First-principles data

Compound; Functional; Remark; Reaction barrier measured from the adsorbed reactant [eV]
the reaction CHCHO* → C2H2* + O* on Ru(10-11); r2SCAN+rVV10//rev-vdW-DF2; the same calculation in rev-vdW-DF2 missed its lab check; 0.62